Simulation summary

Compound, Space group, Case, Theory, Remark, Result, measured
auricupride (Cu₃Au), -, "(111) surface plane, 4.3 Å film", DFT-PBE, -, WF 4.9 eV, -
WMoO6, P4mm, "Nb substituting for Mo, 1 in 4", DFT-PBE, -, substitutional energy -0.8 eV, -
NiCo, #166, -, DFT-PBEsol, -, atomic volume 10 Å³/atom, -
In₃AsP₂, #99, -, DFT-PBE, -, density of states within about 0.4 eV of the Fermi energy 0.382 states/eV per atom, -
zinc-blende SiGe, F-43m, -, hybrid DFT (HSE06), -, computed energy band gap 1.2 eV, "Si0.5Ge0.5 (alloy, amorphous): optical gap = 1.43 eV (film, hydrogenated a-Si,Ge:H, about 50 at.% Ge, magnetron sputtered, Tauc plot)"
ZnMgSe₂, #156, -, hybrid DFT (HSE06), -, computed energy band gap 2.8 eV, -
In4GaP5, R3m, -, PET-OMat-S (machine-learned potential), -, atomic volume 25 Å³/atom, -
CdCaS₂O₈, #38, -, DFT-PBEsol, -, G_VRH 30.04 GPa; E_VRH 79.44 GPa, -
TiHfN₂Cl₂, #11, -, PET-MAD-S 1.6+D3(BJ) (machine-learned potential), -, frequency of the lowest Γ-point optical mode (negative values denote imaginary frequencies) 77.43 cm⁻¹, -
BN, P-6m2, "sheet, 3 layers", rVV10, -, E_vac − E_VBM 5.8 eV, -
TaGaC₂, #160, "(112̄0) surface plane, 3.4 Å film", DFT-PBEsol, doubtful: it includes the strain energy of another functional's geometry, E_surf 1.9 J/m², -
Pt2S2SeTe, Cm, -, PET-OMat-S (machine-learned potential), doubtful: it relaxed to a cell whose proportions differ from the given one's by over 8%, atomic volume 22 Å³/atom, -